DFT results

a Si vacancy near the interface of SiO2 on 4H-SiC(11-20) (0.7 Å into the 4H-SiC from interface 2, at a site bonded to 3 C + 1 O) was studied in HSE06 (remark: one site in one model; the defect moves or rebonds away from this site), where its net spin magnetic moment in charge state -1 equals 1 Bohr magnetons, its closest O···C approach across the vacancy at charge state -1 equals 1.41 angstrom and its largest Hirshfeld atomic magnetic moment, on C, in charge state -1 equals 0.54 Bohr magnetons.

Within HSE06, an O vacancy near the interface of amorphous SiO2 on amorphous InGaZnO4 (4.1 Å into the amorphous SiO2 from interface 1, at a site bonded to 2 Si) (remark: one site in one model) is found to have a net spin magnetic moment in charge state 0 of 0.00 Bohr magnetons and a R_min(Si-Si) across the vacancy (charge 0) of 2.46 angstrom.

Within HSE06, C on Si's site with added H near the interface of SiO2 on Si(001) (3.8 Å into the Si from interface 1) (remark: one site in one model) is found to have a net spin magnetic moment in charge state -1 of 0.00 Bohr magnetons.